Ti3Mg2O8 (space group P4332); derived from HSE06, and from the study of self-trapping (r2SCAN, with the carrier's self-interaction removed), with any spin-orbit correction; calculated bandgap with any SOC correction, minus the depth of the hole polaron level: 3.12 eV
CuNa15Si16O16N16 (space group P1); derived from HSE06, and from the study of self-trapping (r2SCAN, with the carrier's self-interaction removed), with any spin-orbit correction; calculated bandgap with any SOC correction, minus the depth of the hole polaron level: 1.77 eV